Task: estimate the r2SCAN meta-GGA result for a (10-10)-cut slab of Hf3RhPd2Al3 (about 12 Å thick (on the ordered crystal's own axes), with Pt for the outermost Pd).
Answer: electron work function 4.12 eV

Q: What does N12 give for a (10-11)-cut slab of Au4InGa2 (about 11 Å thick (on the ordered crystal's own axes))?
A: The electron work function is 4.16 eV.

Q: What does BEEF-vdW give for the (100) surface plane of Cu2GaAsSe4 (space group I-42m) (8.5 Å film)?
A: The electron work function is 4.91 eV.

Q: What does DFT (PBEsol) give for the (101) surface plane of Hf5Ru4Co (space group P4/mmm) (9.4 Å film)?
A: The electron work function is 3.70 eV.

Q: What does r2SCAN meta-GGA give for a (111)-cut slab of MoO2 (about 8 Å thick, with Se for the outermost O)?
A: The electron work function is 5.10 eV.

Q: What does DFT (PBEsol) give for a (11-20)-cut slab of Mg3Pd (about 12 Å thick, with Li for the outermost Mg)?
A: The electron work function is 3.29 eV.

Task: estimate the r2SCAN meta-GGA result for the (100) surface plane of Ag3Cu (space group P4/nmm) (7.1 Å film).
Answer: electron work function 4.16 eV

Task: estimate the DFT-LDA result for the (001) surface plane of Sc2N (space group I41/amd) (11.8 Å film).
Answer: electron work function 2.38 eV

Task: estimate the r2SCAN+rVV10 result for the (10-10) surface plane of Sc2AsTe (space group R-3m) (11.3 Å film).
Answer: electron work function 3.65 eV

Q: What does BEEF-vdW give for the (110) surface of Ti2Co (space group I4/mmm) (10.4 Å film) (remark: doubtful)?
A: The electron work function is 4.11 eV.

Task: estimate the HISS result for the (100) surface plane of Co2Ni8Zn (space group C2/m) (6.1 Å film) (remark: doubtful: the cells may be in different spin or electronic states, so their differences needn't come from the stated change).
Answer: electron work function 4.00 eV

Q: What does DFT (PBEsol) give for the (001) surface of Mg4YPt2 (space group P42/mnm) (4.4 Å film)?
A: The electron work function is 3.70 eV.

Task: estimate the HSE12 result for the (10-11) surface plane of Ta7V6 (space group R-3m) (12.9 Å film).
Answer: electron work function 4.07 eV

Task: estimate the mBEEF result for a (10-10)-cut slab of MgYAl (about 9 Å thick).
Answer: electron work function 3.72 eV

Task: estimate the r2SCAN+SOC result for the (110) surface plane of Y3Ag2In (space group P4/mmm) (5.1 Å film).
Answer: electron work function 3.39 eV

Task: estimate the HISS result for a (110)-cut slab of HfZr2Ag (about 9 Å thick, with Nb for the outermost Zr).
Answer: electron work function 3.71 eV

Task: estimate the HSE03 result for the (11-20) surface plane of ZrAuGa (space group P63mc) (8.7 Å film).
Answer: electron work function 4.51 eV

Q: What does r2SCAN meta-GGA give for the (010) surface plane of Y5ZrN6 (space group C2/m) (10.2 Å film)?
A: The electron work function is 2.75 eV.

Q: What does r2SCAN+D3(BJ) give for a nanosheet of NbTe5 (space group Cmcm) (2 layers)?
A: The electron work function is 4.20 eV.

Q: What does MGGAC give for a (11-20)-cut slab of NiAuIn2 (about 8 Å thick, with Al for the outermost In)?
A: The electron work function is 4.51 eV.

Q: What does MS1 give for the (110) surface plane of TiNi4 (space group I4/m) (4.0 Å film)?
A: The electron work function is 4.47 eV.

Task: estimate the r2SCAN meta-GGA result for the (010) surface plane of YbPtGe (space group Pnma) (4.4 Å film).
Answer: electron work function 3.40 eV

Task: estimate the HSE06 hybrid DFT result for the (11-20) surface plane of CaPtGa (space group P-6m2) (4.3 Å film).
Answer: electron work function 3.16 eV

Task: estimate the rMS-RPBEl result for the (010) surface plane of TiNbRu3Al (space group Amm2) (4.3 Å film).
Answer: electron work function 4.45 eV

Task: estimate the HSE06 hybrid DFT result for the (100) surface plane of Rh2InP (space group Pmmn) (3.5 Å film) (remark: doubtful).
Answer: electron work function 4.54 eV

Task: estimate the r2SCAN meta-GGA result for the (100) surface plane of Mg5La2Sc (space group I4/mmm) (10.0 Å film) (remark: doubtful: the cells may differ in a second way, such as a distortion that only some of them made, so their differences needn't come from the stated change).
Answer: electron work function 3.46 eV

Q: What does HSE06 hybrid DFT give for the (100) surface of LaSc2Ga2 (space group I4/mmm) (4.4 Å film)?
A: The electron work function is 2.71 eV.

Q: What does DFT (PBEsol) give for the (110) surface plane of Ta4W3Mo4 (space group C2/m) (4.4 Å film)?
A: The electron work function is 4.51 eV.

Q: What does TM give for the (100) surface plane of AuAg2In (space group I4/mmm) (4.1 Å film) (remark: doubtful)?
A: The electron work function is 4.21 eV.

Task: estimate the HSE06 hybrid DFT result for the (11-20) surface of Pt2PdNi3 (space group P3m1) (4.0 Å film).
Answer: electron work function 4.48 eV

Q: What does HSE06 hybrid DFT give for the (100) surface plane of Sc6BiSe3 (space group P21/m) (10.0 Å film)?
A: The electron work function is 3.01 eV.

Task: estimate the mBEEF result for the (110) surface plane of MoCoGa (space group F-43m) (7.9 Å film).
Answer: electron work function 4.47 eV